We ran r2SCAN shifted to the HSE06 gap on KNaLaBiO5 (P4/nmm) and found that its refractive index at 589 nm (across c) is 1.99 and its refractive index at 589 nm (along c) is 1.97.

We ran r2SCAN on CuGe2P3 (Imm2) and found that its sunlight absorbed by an opaque piece is 60 %, its daylight through a 10 nm film is 29 %, its width of hyperbolic range is 0.00 eV and its mean interband ε2 from 800 to 2500 nm is 2.8.

We ran r2SCAN on Y₂Ni₇ (P6₃/mmc, No. 194) and found that its energy of formation is -0.33 eV/atom.

We ran HSE06 on La₃BiO₇ (Cmcm, No. 63) and found that its computed least direct gap is 3.12 eV, its computed band gap with spin-orbit coupling is 2.85 eV and its computed least direct gap with spin-orbit coupling is 3.12 eV.